First-principles data

At the PET-OMAD-S (machine-learned potential) level, the (11-20) facet of WZrC2 (P-6m2) (9.1 Å film) shows a specific surface energy of 2.66 J/m2.
At the DFT-PBE level, the (10-11) facet of GeSb2Se2Te2 (R-3m) (11.0 Å film) (remark: doubtful: it includes the strain energy of another functional's geometry) shows a specific surface energy of 0.22 J/m2.
According to PET-OMat-S (machine-learned potential), the (101) facet of Ni2B (I4/mcm) (4.8 Å film) has a specific surface energy of 2.25 J/m2.
At the PET-OMat-S (machine-learned potential) level, the (001) facet of B20 RuSi (9.3 Å film) shows a specific surface energy of 2.10 J/m2.
At the MACE-MPA-0 (machine-learned potential) level, the (010) facet of TiZrO4 (Pc) (5.0 Å film) shows a specific surface energy of 0.70 J/m2.
At the PBE+D3(BJ) level, the (10-11) surface of Li2SnN2 (P-3m1) (10.0 Å film) (remark: doubtful: it includes the strain energy of another functional's geometry) shows a specific surface energy of 1.98 J/m2.
According to SevenNet-0 (machine-learned potential), the (101) surface of SrFe2As2 (I4/mmm) (11.1 Å film) has a specific surface energy of 0.87 J/m2.
According to DFT-r2SCAN, the (11-20) facet of Zr2CSn MAX phase (6.8 Å film) (remark: doubtful: it includes the strain energy of another functional's geometry) has a specific surface energy of 1.99 J/m2.
At the DFT-r2SCAN level, the (10-10) facet of δ′-NbN (10.1 Å film) shows a specific surface energy of 2.16 J/m2.
According to DFT-PBEsol, the (010) facet of FeB-type TiSi (3.6 Å film) has a specific surface energy of 2.21 J/m2.
According to DFT-PBE, the (10-10) surface of YRe2 (P63/mmc) (14.1 Å film) has a specific surface energy of 2.00 J/m2.
According to DFT-PBE, the (100) facet of CoFeMn (Fmm2) (4.1 Å film) (remark: doubtful) has a specific surface energy of 2.55 J/m2.
At the PET-OMAD-S (machine-learned potential) level, the (110) surface of Ti2Nb5 (C2/m) (9.0 Å film) shows a specific surface energy of 2.12 J/m2.
At the PET-OMat-S (machine-learned potential) level, the (11-20) facet of hexagonal CdS (4.2 Å film) shows a specific surface energy of 0.27 J/m2.
At the DFT-PBEsol level, the (0001) facet of hcp Ru (P63/mmc) (12.7 Å film) shows a specific surface energy of 3.00 J/m2.
At the optB88-vdW level, the (11-20) facet of Zn2SSe (R3m) (7.9 Å film) (remark: doubtful: it includes the strain energy of another functional's geometry) shows a specific surface energy of 0.53 J/m2.
According to DFT-r2SCAN, the (100) facet of Zn3SSe2 (Cmc21) (5.9 Å film) has a specific surface energy of 0.43 J/m2.
At the DFT-PBEsol level, the (001) facet of stishovite (SiO2) (P42/mnm) (4.0 Å film) shows a specific surface energy of 3.16 J/m2. In experiments on SiO2 (amorphous), the mean surface energy is 0.259 J/m² (296 K, heat of solution).
According to CHGNet 0.3.0 (machine-learned potential), the (010) facet of TiHfO4 (Pc) (5.0 Å film) has a specific surface energy of 0.62 J/m2.
According to DFT-PBE, the (001) facet of In2Ni3Sb2 (C2/m) (10.3 Å film) has a specific surface energy of 0.84 J/m2.
At the PET-OMat-S (machine-learned potential) level, the (110) facet of rock salt InN (11.5 Å film) shows a specific surface energy of 1.41 J/m2.
According to DFT-PBEsol, the (11-20) surface of B2AsSb (R3m) (7.1 Å film) has a specific surface energy of 1.36 J/m2.
According to PET-OMAD-S (machine-learned potential), the (010) surface of Ge2STe (Cm) (8.1 Å film) has a specific surface energy of 0.28 J/m2.
According to CHGNet 0.3.0 (machine-learned potential), the (11-20) facet of PtNi (R-3m) (8.0 Å film) has a specific surface energy of 1.45 J/m2.
According to LAK, the (010) facet of Zn2CdMgTe4 (Cm) (11.0 Å film) (remark: doubtful: it includes the strain energy of another functional's geometry) has a specific surface energy of 0.31 J/m2.
According to DFT-PBEsol, the (001) facet of C54 TiSi2 (8.4 Å film) (remark: doubtful: it includes the strain energy of another functional's geometry) has a specific surface energy of 2.15 J/m2.
According to PET-OMAD-S+D3(BJ) (machine-learned potential), the (100) facet of Sn3Mg2O8 (C2/m) (14.8 Å film) has a specific surface energy of 0.87 J/m2.
At the PET-MAD-S 1.6 (machine-learned potential) level, the (010) surface of MgGeP2 (Pna21) (16.3 Å film) shows a specific surface energy of 0.71 J/m2.
According to DFT-PBE, the (10-10) surface of InScO3 (P63/mmc) (6.0 Å film) has a specific surface energy of 0.93 J/m2.
At the DFT-PBE level, the (010) facet of SnGeO4 (Cmmm) (13.1 Å film) (remark: doubtful: it includes the strain energy of another functional's geometry) shows a specific surface energy of 0.93 J/m2.
According to DFT-PBEsol, the (100) surface of W4Mo (C2/m) (12.9 Å film) has a specific surface energy of 3.83 J/m2.
According to MEAM (force field), the (111) facet of MnCo3 (Pm-3m) (5.9 Å film) has a specific surface energy of 1.76 J/m2.